compound  system  theory  remark  quadrupole coupling eQVzz/h of ²⁷Al [MHz]  field-gradient asymmetry η
aluminum nitride (AlN)  hafnium-vacancy pair (Hf_Al–V_Al), charge -1, spin 1/2, about C1 symmetry, nucleus: Al with 4 N at 1.87 to 1.90 Å, 1.87 Å from the atom with the most spin  HSE06  the sign means little, as η is near 1  3.85  0.91